DFT results

When gaseous IrS2 (name: iridium disulfide) is calculated with CCSD(T)//ωB97X-D3(BJ) (remark: not checked against measurements; spin-contaminated), the anion vertical electron detachment energy (VEDE) is 3.31 eV.
When Al(CH3)2ClF adsorbed on Al-terminated γ-TiAl(110) is calculated with RPBE//rev-vdW-DF2 (remark: the same calculation in rev-vdW-DF2 missed its lab check), the ΔE<sub>form</sub>, energy zero set by solid Al and CH<sub>4</sub>, HCl, HF and H<sub>2</sub> gases is -2.09 eV.
We ran rev-vdW-DF2//r2SCAN+rVV10 on the reaction [C5H7O2]* + Hf(NMe2)4 → NMe2* + [C5H7O2]Hf(NMe2)3* (Hf(NMe2)4 = tetrakis(dimethylamido)hafnium) at a full inhibitor layer of acetylacetone (enol) (bound by Hacac + OH* → C5H7O2* + H2O; 3.6 per nm²), less one molecule per cell, on amorphous Al2O3 with 7.2 OH per nm² (1.11 nm² cell) (remark: not checked against measurements; an unconfirmed saddle; one patch of a glass that a learned potential made; the slab has a lower form) and found that its E<sub>TS</sub> relative to the separated reactants is 1.79 eV and its activation energy from the adsorbed state is 2.41 eV.
When the reaction SiBr* + H* → HBr* + Si* on Si-terminated TaSi<sub>2</sub>(10-12) is calculated with rev-vdW-DF2 (remark: not checked against measurements), the reaction energy for separately adsorbed reactants and products is 1.39 eV.
We ran PBEsol on HSE06 geometries on the mean line of the regular O atoms inside the amorphous SiO2 in a stack of amorphous SiO2 on rutile SnO2(101) (remark: one small model of the interface) and found that its standard deviation of per-atom O 1s shifts in the initial-state approximation is 0.15 eV.
We ran r2SCAN+rVV10 on wurtzite GaN doped with 16.7% Lu on the cation sites ((0001) film, -1% biaxial strain, one Ga<sub>40</sub>Lu<sub>8</sub>N<sub>48</sub> SQS) (remark: this method missed its lab check) and found that its ε<sub>xx</sub>^∞ (x ⊥ c) is 5.59 and its electronic contribution-only relative permittivity ε<sub>∞</sub>,33, 3 ∥ c is 5.78.
We ran binary-encounter-Bethe (BEB) theory on Hartree-Fock orbitals with an ωB97M-V threshold on gaseous SF3 (name: sulfur trifluoride) (remark: not checked against measurements) and found that its 100 eV total electron ionisation (EI) cross-section is 5.47 Å², its 200 eV total electron ionisation (EI) cross-section is 5.05 Å², its 500 eV total electron ionisation (EI) cross-section is 3.34 Å² and its 1000 eV total electron ionisation (EI) cross-section is 2.13 Å².
We ran r2SCAN on a Ga atom (bonded to 4 O at 1.78 to 1.89 Å) in amorphous InGaZnO<sub>4</sub> cooled from the melt at 270 K/ps (pristine structure from quench run 1) (remark: such values missed their lab check; a learned potential made the glass) and found that its ⁷¹Ga C_Q is -19.3 MHz and its electric field gradient asymmetry parameter is 0.66.
When ion-pair production in the gas phase (e + WCl<sub>6</sub> → WCl<sub>5</sub>⁺ + Cl⁻ + e) is calculated with r2SCAN-D4//ωB97X-D3(BJ) (remark: not checked against measurements), the thermodynamic threshold energy at 0 K is 7.22 eV.
We ran scalar-relativistic MP2 on a single gas-phase pair of neutral He and Rb atoms (collision: head-on, energy: CM frame, electronic state: lowest found) (remark: not checked against measurements) and found that its minimum interatomic separation R<sub>min</sub> in a collision at 1 eV is 1.967 Å, its minimum interatomic separation R<sub>min</sub> in a collision at 3 eV is 1.644 Å, its minimum interatomic separation R<sub>min</sub> in a collision at 10 eV is 1.292 Å, its minimum interatomic separation R<sub>min</sub> in a collision at 30 eV is 0.955 Å, its minimum interatomic separation R<sub>min</sub> in a collision at 100 eV is 0.642 Å and its minimum interatomic separation R<sub>min</sub> in a collision at 300 eV is 0.4295 Å.
When monoclinic (P21/c) HfO2 with Al on 12.5% of the cation sites and compensating vacancies on 3.12% of the O sites, with the dopants filling adjacent cation planes in turn, normal to the polar phase's b axis (stress-free, Hf28Al4O62 cell) is calculated with r2SCAN+rVV10, the cell angle beta is 99.5 degrees and the volume per cation site is 33.83 Å³.
When a single gas-phase pair of neutral Mn and Sb atoms (collision: head-on, energy: CM frame, electronic state: lowest found) is calculated with scalar-relativistic MP2 (remark: not checked against measurements), the minimum interatomic separation R<sub>min</sub> in a collision at 1 eV is 2.132 Å, the minimum interatomic separation R<sub>min</sub> in a collision at 3 eV is 1.949 Å, the minimum interatomic separation R<sub>min</sub> in a collision at 10 eV is 1.682 Å, the minimum interatomic separation R<sub>min</sub> in a collision at 30 eV is 1.410 Å, the minimum interatomic separation R<sub>min</sub> in a collision at 100 eV is 1.117 Å and the minimum interatomic separation R<sub>min</sub> in a collision at 300 eV is 0.861 Å.
We ran ωB97M-V/SMD//B3LYP-D4 on B-O bond cleavage in BF<sub>2</sub>-OSi(OH)<sub>3</sub> (a borosilicate glass cluster model) by F⁻ in aqueous solution (plus 3 explicit H2O, etchant conc. 1 M, proceeding associatively) (remark: this method missed its lab check; no saddle was found, so a constrained structure stands in for it) and found that its TS1 electronic energy relative to the free reactants (B-O bond forms) is -65.5 kJ mol⁻¹.
When the conversion of adsorbed SiH<sub>4</sub> and adsorbed chlorine into adsorbed SiH<sub>3</sub> and adsorbed HCl on Cu(111) is calculated with rev-vdW-DF2, the r(Si···H) of the scissile bond in the transition structure is 2.05 Å, the length of the forming H-Cl bond in the transition state is 1.55 Å, the imaginary frequency of the transition state (magnitude, rigid slab) is 653 1/cm, the net Bader charge of the adsorbate at the transition state is -0.28 e and the ZPE correction to E<sub>a</sub>,fwd is -0.11 eV.
We ran LC-ωPBE-D3(BJ)/SMD//B3LYP-D4 on cleavage of the Si–O bond in Si(CH<sub>3</sub>)<sub>2</sub>F-OSiH<sub>3</sub>, a molecular model of low-k organosilicate glass, by aqueous HF + H<sub>3</sub>O⁺ (1 M pre-complexed etchant, +3 explicit H2O, direct reaction, no adduct formed) (remark: this method missed its lab check; the change with temperature is unreliable; a lower path may exist) and found that its log10 of the per-bond transition state theory rate in s⁻¹ at 80 °C with 1 M preformed etchant complex is -2.5.
We ran optB88-vdW//rev-vdW-DF2 on the reaction Mo(NH2)F4* → Mo(NH2)F3* + F* on Mo/N-terminated β-Mo2N(001) (remark: the same calculation in rev-vdW-DF2 missed its lab check) and found that its forward activation barrier from the adsorbed reactant is 0.81 eV.
We ran LC-ωPBE-D3(BJ)/SMD//B3LYP-D4 on breaking of the Hf–O bond in the HfO<sub>2</sub> model compound Hf(OH)<sub>3</sub>-OHf(OH)<sub>3</sub> by the HO<sub>2</sub>⁻ ion (its O–O bond remaining unbroken) under aqueous conditions (3 additional explicit waters, etchant concentration 1 mol/L, via initial coordination of the entering group to the metal) (remark: this method missed its lab check; in ωB97M-V/SMD it lies below a neighboring minimum, so is no barrier from that side; includes the metal's uptake of water; the metal may hold too few waters; forms with a further bridge, which can be much lower, were left out) and found that its Gibbs free energy of the first transition state (Hf-O bond formation) relative to the separated reactants at 25 °C is -111.7 kJ mol⁻¹ and its ΔG‡(TS2, H transfer) measured from the separated reactants at 25 °C is -146.3 kJ mol⁻¹.
We ran rev-vdW-DF2 on r2SCAN+rVV10 geometries on single Ga atom on free-standing ML 1T-SnS<sub>2</sub> with a top-bottom S vacancy pair at the shortest possible separation (remark: the same calculation in r2SCAN+rVV10 missed its lab check; may not be converged) and found that its transition-state energy for penetration relative to the free atom is -1.28 eV and its relative energy of the pass-through transition state (zero: adatom on pristine sheet) is 1.13 eV.
We ran r2SCAN + transition-state theory on oxygen vacancy in 3:1:1 amorphous In-Ga-Zn oxide (In:Ga:Zn cation ratio) (sample #4, 168 atoms) (remark: a learned potential made the glass; not checked against measurements; the highest saddle's energy is only estimated) and found that its activation energy E<sub>a</sub> for diffusion of the defect with charge +2 between 100 and 400 °C is 1.25 eV and its log D<sub>0</sub> (base 10, D<sub>0</sub> in cm²/s) from the Arrhenius relation D = D<sub>0</sub> exp(-E<sub>a</sub>/kT), q = +2, 100 to 400 °C is -2.7.
We ran r2SCAN+rVV10 on one H2O molecule in Si<sub>22</sub>C<sub>22</sub>O<sub>33</sub>H<sub>66</sub> supercell representing low-k OSG (SiCOH) with one terminal methyl per Si (remark: not checked against measurements; the glass is a bond-switching model) and found that its insertion energy at the most favorable site (from the gas phase, negative when bound, median across 5 cells) is -0.57 eV and its ZPE-corrected solution energy at the most stable site (relative to the free gas, negative if bound, median of 5 cells) is -0.49 eV.
When a Zn atom (bonded to 4 O; 2.50 Å from the defect) at interstitial H (charge +1; as a hydroxyl; nearest metals Zn at 2.5 Å, Zn at 2.5 Å, Zn at 2.6 Å, Zn at 2.7 Å and Ga at 3.2 Å) in amorphous In-Ga-Zn-O (In:Ga:Zn = 1:1:4) is calculated with LAK on r2SCAN geometries (remark: such values missed their lab check; a learned potential made the glass), the ⁶⁷Zn quadrupole coupling constant (C_Q) is -16.0 MHz.
When the first transition state in the aqueous cleavage of the Ge-O bond of Ge(OH)3-OSiH3 (a cluster model of SiGe's oxide) by Cl⁻ (3 further explicit waters, etchant at 1 mol/L, associative path; at this point: Ge-Cl forms) is calculated with B3LYP-D4/C-PCM, the internuclear distance of the scissile Ge–O bond to the leaving group is 1.818 Å, the unsigned wavenumber of the imaginary mode is 76 1/cm, the r(Ge–Cl, forming) is 2.776 Å and the entering group–reaction centre–leaving group angle is 172 degrees.
When antiparallel bilayer SnS<sub>2</sub> with eclipsed interfacial anions (AbC CbA stacking) (P<sub>⊥</sub> = 8 GPa, sites bottom → top, anions uppercase) is calculated with rev-vdW-DF2 (remark: not checked against measurements; sensitive to the choice of valence shells), the ΔE (ΔH) relative to AbC AcB stacking is 521.76 meV per unit cell and the interlayer spacing d (between the facing atomic planes) is 3.073 Å.
When a two-dimensional GeS monolayer with the SnS-type lattice (nonpolar phase at the polar phase's lattice constants, under +2% biaxial strain) is calculated with PBEsol (remark: not checked against measurements), the energy relative to the polar phase is 147.39 meV per 4-atom cell.
When the gas-phase reaction Ru(CO)3 → Ru(CO)2 + CO is calculated with PBE0-D3(BJ), the reactant Ru-C distance to the leaving group is 1.918 Å, the total Wiberg-Mayer bond order to the dissociating ligand is 0.94, the k<sub>rel</sub> (relaxed force constant) of the bond undergoing dissociation is 229 N/m, the QTAIM charge of the leaving ligand in the reactant is -0.20 e and the vertical bond dissociation energy, electronic energy only is 203 kJ mol⁻¹.
When the band of the Si-Cl stretch of Cl bonded to Si (mixed with the antisymmetric Si-C stretch of C bonded to four Si; skeletal bend at C bonded to four Si; the higher in wavenumber of 2 such; one mode per cell) at the reacting site after the step SiH2Cl2(g) → SiH2Cl* + Cl* (at the two atoms of one dimer (bare Si and bare C)) on otherwise H-covered Si(001)-2×1 (2.4 nm² cell) is calculated with r2SCAN+rVV10 (remark: the product may have lower forms), the harmonic normal-mode frequency is 591 1/cm and the harmonic band position after H → D exchange is 565 1/cm.
When cubic LiNi<sub>2</sub>Si [Fm-3m] is calculated with HSE06 (remark: not checked against measurements; this method has a lower state, which isn't used), the A<sub>FS</sub> (sum of spin-up and spin-down) is 48.2 Å⁻², the average Fermi velocity is 8.16 ×10⁵ m/s and the DOS at E<sub>F</sub> is 0.404 states/(eV atom).
We ran HSE06-D3//r2SCAN+rVV10 on 2-dimethylaminoethanol adsorbed on α-cristobalite SiO2(101) with 4.9 single silanols per nm² (coverage 0.61 × 10¹⁴ cm⁻², molecular state) (remark: the same calculation in r2SCAN+rVV10 missed its lab check) and found that its binding energy to the surface (negative if bound) is -1.21 eV.
We ran r2SCAN-D4//ωB97X-D3(BJ) on gaseous MoMeCl3 (name: trichloro(methyl)molybdenum) (remark: not checked against measurements) and found that its vertical ionisation energy (VIE) is 8.36 eV, its adiabatic ionization energy is 8.24 eV, its EA_vert is 1.36 eV, its AEA is 2.12 eV and its anion vertical electron detachment energy (VEDE) is 2.76 eV.
We ran r2SCAN on P substituting for Ti at the unstable stacking fault for 1/3[-12-10] slip on (10-10) in hexagonal Ti (titanium) [P6<sub>3</sub>/mmc] (remark: not checked against measurements; the reference site may not be converged; this method probably overstates the magnetism) and found that its segregation energy at the site closest to the fault plane (negative = bound) is 0.268 eV and its E<sub>seg</sub> at the most stable site near the fault, negative for binding is -0.468 eV.
When a parallel bilayer of HfSe2 midway between AbC AbC and AbC BcA stacking (stacking notation starts at the bottom, capitals mark anions) is calculated with HSE06-D3(BJ) on r2SCAN+rVV10 geometries (remark: not checked against measurements; sensitive to the layer spacing, which this method didn't relax), the stacking energy relative to AbC AbC is 43.10 meV per unit cell.
We ran HSE06 ΔSCF on r2SCAN+rVV10 geometries on a surface Zr atom (bonded to 6 O, and to Cl of the adsorbate; 1.6 Å below the adsorbate-free surface's top heavy atom) beside the adsorbed product of the step O-HfCl3* + H2O → O-HfCl2(OH)* + HCl (earlier: HfCl4 binds at O-H and loses Cl as HCl) on hydroxyl-covered monoclinic ZrO<sub>2</sub>(-111) with a bridging OH density of 4.5 × 10¹⁴ cm⁻² (θ = 0.75 nm⁻²) (remark: its lab check passed, but had no case like this; the product may have lower forms; less sure for a transition metal in a compound) and found that its E<sub>B</sub>(Zr 3d5/2) − E<sub>B</sub>(substrate Zr 3d5/2) is -0.18 eV.